DFT results

KBiF4 (space group P4/mmm)
functional: G0W0@r²SCAN (with r²SCAN's spin-orbit coupling added)
calculated least direct gap by G0W0 with spin-orbit coupling: 7.45 eV
calculated excess of the least direct gap over the band gap by G0W0 with spin-orbit coupling: 1.47 eV